* Zn₂V₃O₈ [#1]: r2SCAN+U electrons per atom (filled shells, Zn 3d) 9.9, band centre from the valence band top (filled shells, Zn 3d) -5.67 eV, electrons per atom (filled shells, V 3d) 2.9, band centre from the valence band top (filled shells, V 3d) -3.59 eV, electrons per atom (filled shells, O 2p) 5.0, band centre from the valence band top (filled shells, O 2p) -4.01 eV
* AcCoRhO₆ [#149]: r2SCAN+U electrons per atom (filled shells, Co 3d) 7.1, band centre from the valence band top (filled shells, Co 3d) -2.48 eV, electrons per atom (filled shells, Rh 4d) 6.5, band centre from the valence band top (filled shells, Rh 4d) -4.57 eV, electrons per atom (filled shells, Ac 6d) 0.9, band centre from the valence band top (filled shells, Ac 6d) -3.48 eV
* GdNi₂Si₂ [#139]: r²SCAN electrons per atom (filled shells, Gd 5d) 2.4, band centre from the Fermi level (filled shells, Gd 5d) -2.94 eV, electrons per atom (filled shells, Gd 4f) 7.0, band centre from the Fermi level (filled shells, Gd 4f) -4.87 eV, electrons per atom (filled shells, Ni 3d) 8.9, band centre from the Fermi level (filled shells, Ni 3d) -2.32 eV
* Zr₂Ru₃Si₄ [#15]: r²SCAN electrons per atom (filled shells, Zr 4d) 3.1, band centre from the Fermi level (filled shells, Zr 4d) -2.97 eV, electrons per atom (filled shells, Ru 4d) 7.5, band centre from the Fermi level (filled shells, Ru 4d) -3.29 eV, electrons per atom (filled shells, Si 3p) 2.7, band centre from the Fermi level (filled shells, Si 3p) -4.48 eV